First-principles data

| formula | symmetry | system | functional | result |
|---|---|---|---|---|
| ZrSnO4 | Cmmm | at 2 GPa | PBEsol | lowest ω_opt(Γ) (< 0 if imaginary) 107.3 1/cm |
| PbGeSi3 | R3m | in the SnGeSi3 lattice | r²SCAN | lowest ω_opt(Γ) (< 0 if imaginary) 33.98 1/cm |
| Sb2S2Se | R-3m | -2.25% biaxial strain in (0001), no Poisson relaxation | r2SCAN+D3(BJ) | lowest ω_opt(Γ) (< 0 if imaginary) 58.18 1/cm |
| Mg3Sn2Te5 | C2/m | - | PBEsol | lowest ω_opt(Γ) (< 0 if imaginary) 44.77 1/cm |
| chalcopyrite magnesium silicon phosphide | I-42d | -1% [110] uniaxial strain | PBEsol | lowest ω_opt(Γ) (< 0 if imaginary) 112.8 1/cm |
| Ti4Zn | I4/mmm | +2.4% biaxial strain in the (100) plane, other dimensions held | PBEsol | lowest ω_opt(Γ) (< 0 if imaginary) 102.1 1/cm |
| TiGeSi2O8 | Immm | - | PBEsol | lowest ω_opt(Γ) (< 0 if imaginary) 116.1 1/cm; direction-averaged optical dielectric constant 4.814; n_avg (long-wavelength limit, mean over directions) 2.194 |
| CrCo2In Heusler alloy | - | in the TiCo2In lattice | SevenNet-l3i5 (machine-learned potential) | lowest ω_opt(Γ) (< 0 if imaginary) -35.58 1/cm |
| Rb2Ag2HfS4 | C222 | - | HISS+SOC | lowest ω_opt(Γ) (< 0 if imaginary) 14.96 1/cm |
| TiTa3Nb2C3 | P3m1 | - | PBEsol | lowest ω_opt(Γ) (< 0 if imaginary) -31.00 1/cm |
| SiS2 | P21/c | - | LDA | lowest ω_opt(Γ) (< 0 if imaginary) 81.57 1/cm |
| AlB2As2Sb | Imm2 | - | PBEsol | lowest ω_opt(Γ) (< 0 if imaginary) 76.80 1/cm |